Compound & Symmetry & System & Method & Remark & Total magnetization of the cell [μB] & Highest spin moment of any atom [μB] \\
\hline
trigonal Ga2AlP3 & P3m1 & Pb substituting for Ga (PbGa) (site 3 of 4), 1 in 12 & PBE+rVV10L & doubtful & 0.250 & 0.032 \\